Calculations on interstitial Si in Tl2SiS3 (space group P-1) with r2SCAN+rVV10 with HSE06 band edges (remark: further charges may be stable) yield an unpaired-electron count n_unp at a net charge of +4 of 0.00, an unpaired-electron count n_unp at a net charge of +3 of 1, an unpaired-electron count n_unp at a net charge of +2 of 0.00, an unpaired-electron count n_unp at a net charge of +1 of 1 and an unpaired-electron count n_unp at a net charge of 0 of 0.00. With r2SCAN with HSE06 band edges, we obtain for Rh vacancy in HgRh2Se4 (space group Fd-3m) an unpaired-electron count n_unp at a net charge of +1 of 0.00, an unpaired-electron count n_unp at a net charge of -1 of 0.00, an unpaired-electron count n_unp at a net charge of -2 of 1 and an unpaired-electron count n_unp at a net charge of -3 of 0.00. Calculations on sulfur-site chlorine in As1 Au1 S1 (space group Pca2_1, orthorhombic) with r2SCAN+rVV10 with HSE06 band edges yield an unpaired-electron count n_unp at a net charge of +1 of 0.00, an unpaired-electron count n_unp at a net charge of 0 of 1 and an unpaired-electron count n_unp at a net charge of -1 of 0.00. Calculations on a vacant tungsten site in Aurivillius-phase Bi2W2O9 (space group Pbcn, orthorhombic) with r2SCAN with HSE06 band edges yield an unpaired-electron count n_unp at a net charge of -4 of 0.00 and an unpaired-electron count n_unp at a net charge of -6 of 0.00. Calculations on oxygen-site chlorine in In1 O12 P2 S1 Ta1 (space group Cc, monoclinic) (crystallographic site 4a located at 0.44, 0.45, 0.36) with r2SCAN with HSE06 band edges yield an unpaired-electron count n_unp at a net charge of +1 of 0.00, an unpaired-electron count n_unp at a net charge of 0 of 1 and an unpaired-electron count n_unp at a net charge of -1 of 0.00. With r2SCAN with HSE06 band edges, we obtain for barium-site potassium in fluorite-type barium difluoride (remark: further charges may be stable) an unpaired-electron count n_unp at a net charge of 0 of 1 and an unpaired-electron count n_unp at a net charge of -1 of 0.00. With r2SCAN with HSE06 band edges, we obtain for Co on In's site in bixbyite In2O3 (space group Ia-3) (site 8a at 0 0 0) (remark: further charges may be stable) an unpaired-electron count n_unp at a net charge of +2 of 2, an unpaired-electron count n_unp at a net charge of +1 of 1 and an unpaired-electron count n_unp at a net charge of 0 of 0.00. Calculations on Cl vacancy in AlICl6 (space group P21) (site 2a at 0.2 0.04 0.32) with r2SCAN+rVV10 with HSE06 band edges yield an unpaired-electron count n_unp at a net charge of +1 of 0.00, an unpaired-electron count n_unp at a net charge of 0 of 1 and an unpaired-electron count n_unp at a net charge of -1 of 0.00.